First-principles data

formula & space group & functional & remark & electron effective mass [m_e] \\
\hline
rhombohedral ordered In0.5Ga0.5Se & No. 160 & DFT-LDA & - & 0.07 \\
cubic BaKO6WY & No. 216 & r²SCAN & doubtful & 0.68 \\
tetragonal CdCsNaS4Sn & No. 82 & GGA-PBEsol & - & 0.28 \\
Si2TeS3 & C2 & GLLB-SC & - & 0.52 \\